1. a bilayer of WSSe (S-W-Se from the bottom) on MoSSe (S-Mo-Se from the bottom) midway between AbA BaB and AbA CbC stacking, sites lettered from the bottom, anions in capitals, strained to a common lattice: rev-vdW-DF2 (remark: not checked against measurements; sensitive to the choice of valence shells) ΔE_tot w.r.t. AbA BaB stacking 23.23 meV per unit cell, interlayer separation measured between the facing planes of atoms 3.250 Å
2. bilayer of WSSe (S-W-Se from the bottom) on MoSe2 with its upper layer shifted 7/12 of the cell's long diagonal from AbA AcA stacking, sites lettered from the bottom, anions in capitals, strained to a common lattice, AbA BaB is at 1/3: r²SCAN+rVV10 (remark: not checked against measurements) ΔE_tot w.r.t. AbA BaB stacking 20.76 meV per unit cell, interlayer separation measured between the facing planes of atoms 3.298 Å, ΔV (top vacuum − bottom vacuum) 662.1 mV
3. bilayer of H-WSTe (Te-W-S from the bottom) on MoSe2 with its upper layer shifted 1/6 of the cell's long diagonal from AbA AcA stacking, sites lettered from the bottom, anions in capitals, strained to a common lattice, AbA BaB is at 1/3: r²SCAN+rVV10 (remark: not checked against measurements) ΔE_tot w.r.t. AbA BaB stacking 50.02 meV per unit cell, interlayer separation measured between the facing planes of atoms 3.772 Å, ΔV (top vacuum − bottom vacuum) -1354.6 mV